B2Co3Pd (Fmm2, no. 42) was studied in DFT-PBEsol, where its volume per atom equals 9.2 Å3/atom. KLaO6Zr2 (P4/mmm, no. 123) (under 10 GPa) was studied in PET-OMAD-S (machine-learned potential), where its volume per atom equals 13.3 Å3/atom. PtNiAl4 (I422) was studied in DFT-PBE, where its volume per atom equals 15.3 Å3/atom. C2NaO6Y (C2, no. 5) (+1.6% [100] uniaxial strain) was studied in MACE-MPA-0 (machine-learned potential), where its volume per atom equals 12.6 Å3/atom.